Computed values

compound & symmetry & system & functional & remark & result \\
\hline
ordered Hf0.5Zr0.5O2 & Pc, #7 & V_O-V_Zr associate, polar orthorhombic phase, Hf and Zr in alternate (001) planes, charge -1, spin 1/2, on the O site with 1 Hf and 2 Zr at a mean 2.11 Å, about C1 symmetry, nucleus: Hf with 7 O at 2.04 to 2.26 Å, 2.09 Å from the atom with the most spin & HSE06 & this charge is never the stable one; the isotropic part lacks core polarization & isotropic ¹⁷⁷Hf hyperfine coupling a -22.7 MHz; axial ¹⁷⁷Hf hyperfine coupling b (A∥ = a + 2b) 0.55 MHz \\
clean Si(111)-2×2 with adatoms & - & band of the rock of SiH3 bonded to Si (2 modes per cell) at the reacting site after the step Si2H6(g) → Si2H5* + H* (at an adatom and the nearest rest atom (bare Si and bare Si)), 1.5 nm² per periodic cell & PBEsol & the product may have lower forms & harmonic wavenumber (intensity-weighted mean) 473 cm-1 \\
the gas-phase reaction MoOBr4 → MoOBr3 + Br & - & - & ωB97M-V//PBE0-D3(BJ) & not checked against measurements; unsure, as CCSD(T) disagrees & reaction enthalpy at 298 K 99.9 kJ/mol \\
low-density non-crystalline InGaZnO4 (mass density 5.53 g/cm³) & - & O atom (bonded to 3 In; 3.23 Å from the defect) at an O vacancy (charge 0; the missing O was bonded to 2 In and 2 Zn; nearest metals In at 1.6 Å, In at 1.9 Å, Zn at 2.4 Å, Zn at 3.1 Å and Ga at 3.6 Å) & LAK on r2SCAN geometries & such values missed their lab check; a learned potential made the glass & quadrupole coupling C_Q of ¹⁷O 3.77 MHz \\
Be-Ge co-doped wurtzite GaN with 8.33% Be and 8.33% Ge on the cation sites & - & 0 GPa, Ga40Be4Ge4N48 quasirandom supercell, single configuration & PBEsol & not checked against measurements & electromechanical coupling kt² 1.1 % \\
Cu2O(100) with 5.6 bridging OH per nm² (a model of copper's native oxide), carrying the product of Ru(tmm)(CO)3 → Ru(tmm)(CO)2* + CO & - & H2 adsorbed, in-plane cell area 1.43 nm² & r2SCAN+rVV10 & the precursor's own reaction is doubtful & change in the cell's dipole moment on adsorption (positive if its positive end points outward) 0.01 e Å; zero-point correction to the adsorption energy 0.04 eV \\
single Mo adatom on a 1-ML pseudomorphic Au overlayer on W(110) & - & - & transition-state theory on r2SCAN+rVV10 & not checked against measurements; the added element's arrangement is assumed; the prefactor is assumed, and may be tenfold off & rate per path of exchange with a surface atom (25 °C) 160 s⁻¹; rate per path of exchange with a surface atom (100 °C) 18000 s⁻¹; rate per path of exchange with a surface atom (250 °C) 3.6e+06 s⁻¹; rate per path of exchange with a surface atom (400 °C) 6.9e+07 s⁻¹ \\
gaseous GeBrI2 & - & name: bromodiiodogermyl radical & ωB97X-D3(BJ) & - & zero-point energy 0.066 eV \\
2H-WSe2 & P63/mmc & Rh on W's site & DD-RSH-CAM & a charge may not be stable & lowest stable charge -2 e \\
gaseous TiO⁻ & - & doublet, anion of: titanium monoxide & ωB97X-D3(BJ) & - & Ti-O distance 1.632 Å \\
a-InGaZnO (In:Ga:Zn = 2:2:1) & - & O atom (bonded to 1 In, 2 Ga and 1 Zn; to 1 In and 3 Ga without the defect; 2.85 Å from the defect) at interstitial H (charge +1; as a hydroxyl; nearest metals Zn at 2.5 Å, Zn at 2.6 Å, Ga at 2.7 Å, In at 2.7 Å and In at 2.9 Å) & HSE06 on r2SCAN geometries & such values missed their lab check; a learned potential made the glass & quadrupole coupling C_Q of ¹⁷O 2.81 MHz \\
aqueous Si–N bond cleavage in Si(NH2)(OH)2-NH2 (Si3N4 cluster model) by H2O with the assistance of H3PO4 & - & extra explicit waters: 3, etchant: 1 M, mechanism: associative & r2SCAN-D4/SMD//B3LYP-D4 & this method missed its lab check & Gibbs energy of the third intermediate relative to the separated reactants (adduct, 25 °C) -73.5 kJ/mol; Gibbs energy of the fourth transition state relative to the separated reactants (Si-N breaks, 25 °C) -43.4 kJ/mol; Gibbs energy of the product complex relative to the separated reactants (25 °C) -84.8 kJ/mol \\